Calculated properties

When Fe2IrPt6 (Fmmm) is calculated with r2SCAN meta-GGA, the electrons per atom (filled shells, Fe 3d) is 6.4, the band centre from the Fermi level (filled shells, Fe 3d) is -4.01 eV, the electrons per atom (filled shells, Ir 5d) is 8.0, the band centre from the Fermi level (filled shells, Ir 5d) is -3.33 eV, the electrons per atom (filled shells, Pt 5d) is 9.0 and the band centre from the Fermi level (filled shells, Pt 5d) is -3.64 eV.